DFT results

PBE+D3(BJ) predicts that beta-Li2SO4 [P21/c] has a calculated energy band gap of 6.0 eV.
HSE06+D3(BJ) predicts that Si_P (site 1 of 3) in Ga3Al3P5As [Pmm2, no. 25] (1 of 10 replaced) (remark: doubtful) has a net spin magnetic moment per cell of 0.000 Bohr magnetons and a highest spin magnetic moment among all atomic sites of 0.000 Bohr magnetons.
HSEsol gives Al substituting for Ga (site 3 of 3) in InGa3As2Sb2 [P3m1] (under +1.6% of biaxial strain in the (0001) plane, 1 in 12) a calculated energy separation between the highest filled and lowest empty states of 0.000 eV.
optB88-vdW predicts that W substituting for Ti in SiTiN2 [R-3m] (1 in 7) has a density of states within about 0.4 eV of the Fermi energy of 0.253 states/eV per atom.
GGA-PBEsol predicts that HfGa2-type TiAl2(001) surface (6.0 Å slab) has a surface energy γ of 1.8 J/m^2.
GGA-PBEsol gives a sheet of C (remark: doubtful) a work function of 4.3 eV.
r²SCAN+D3(BJ) gives the (11-20) surface of Al3PAs2 [P3m1] (6.0 Å film) (remark: doubtful: it includes the strain energy of another functional's geometry) a surface energy γ of 1.1 J/m^2.
GGA-PBE gives Au4Pb2P3Sb [Cm, no. 8] a heat of formation of 0.0 eV/atom.
HSE06@PBE predicts that rutile germanium oxide(001) surface (4.4 Å slab) has an electron affinity χ of 6.4 eV.
MACE-MPA-0 (machine-learned potential) gives iron trigallide(001) surface [P42/mnm, no. 136] (6.5 Å slab) a surface energy γ of 1.3 J/m^2.
optB88-vdW gives SnSi4Ge4C [Cm, no. 8] a calculated energy band gap of 0.0 eV.
GGA-PBEsol gives V_Ni⁰ in CoPtNi [P3m1, no. 156] (27-atom supercell) a density of states within about 0.4 eV of the Fermi energy of 1.207 states/eV per atom, an electron spin polarization in an energy window around E_F of -64.70 %, a net spin magnetic moment per cell of 23.9 Bohr magnetons and a highest spin magnetic moment among all atomic sites of 1.902 Bohr magnetons.